DFT (PBEsol) run on tetragonal Li₄O₁₀Si₂TiZr (P4mm, no. 99), (001) in-plane biaxial strain of -1.2% finished: ε_⊥ (normal to the (001) plane) = 1.688 %